Calculated properties

rev-vdW-DF2 predicts that atomic Ir adsorbed on Al/Ir-terminated IrAl(110) precovered with 4.9 AlCl per nm² (1.02 nm² cell) (remark: this method missed its lab check on clean surfaces; the layer rearranges into a higher form than its reference, and a lower one may exist) has a formation energy relative to the Ir bulk phase of -0.19 eV and a change in adsorption energy relative to the clean surface (positive = weaker binding) of -1.90 eV.